r²SCAN predicts that CaMgGa₄ (space group P-6m2, no. 187) has a bare intraband plasma frequency ħω_p of 3.52 eV, a lowest principal unscreened plasma frequency of 2.66 eV, a first (lowest) plasmon energy of 13.51 eV, a fraction of incident sunlight absorbed by an opaque specimen of 39 %, a fraction of daylight transmitted by a 10-nm-thick film of 7 % and a hyperbolic bandwidth of 0.12 eV.